DFT results

β-Ga2O3 (C2/m), +3% biaxial strain in the (100) plane, other dimensions held by PBEsol → mean distance to the nearest neighbour 1.896 Å, shortest distance from Ga to its first shell of neighbours 1.868 Å, longest distance from Ga to its first shell of neighbours 2.156 Å
WMoSSe3 (Cm), shear strain of +1.8% between the [010] and [100] directions by r²SCAN+rVV10 (remark: doubtful: the k-points may have missed a band edge, or a crossing of bands) → calculated smallest direct gap 1.409 eV